Simulation summary

We ran r2SCAN molecular dynamics on the recoil ejection of MoH from the surface of initially clean Mo(110) with 14.3 H atoms added per nm² (MoH incl. shared ligands, outward surface-normal recoil of 8.426 eV (one trajectory), 10 Mo-Mo, 2 Mo-H, 2 H-Mo surface bonds, Mo 1.08 Å below the top atom, 0.84 nm² cell, 0 K, fragment: kicked atoms plus attached ligands, detached ones removed) and found that its KE_⊥ of the departing fragment at 13.99 fs is 7.14 eV, its KE_⊥ of the departing fragment at 27.19 fs is 5.75 eV, its KE_⊥ of the departing fragment at 42 fs is 4.78 eV, its KE_⊥ of the departing fragment at 60.69 fs is 3.40 eV, its KE_⊥ of the departing fragment at 80.46 fs is 2.23 eV and its KE_⊥ of the departing fragment at 109.06 fs is 1.34 eV.